DFT results

[LAK] monoclinic Bi2AlGaO6 [Cm] (remark: doubtful: it includes the strain energy of another functional's geometry): alloy formation enthalpy from the Cm parent compounds BiGaO3 and BiAlO3 = 3.577 meV per atom